DFT results

A gain peak (mostly the Si-H stretch of SiH bonded to three Si; the lower in wavenumber of 2 such) in the infrared difference spectrum (after less before, reacting groups only, field normal to the surface, 20 cm-1 line width) of the step Si-H* + Hf(NEtMe)4 → Si-Hf(NEtMe)3* + HNEtMe on Si(111) slab with a single H atom adsorbed on every top-layer atom (cell covering 1.2 square nanometres) was studied in r2SCAN+rVV10 (remark: not checked against measurements; this method's intensities are noisy on Si and Ge, and weak ones by twofold or more; the product may have lower forms), where its infrared intensity per cell of a single line as high as the gain peak equals 22 km/mol.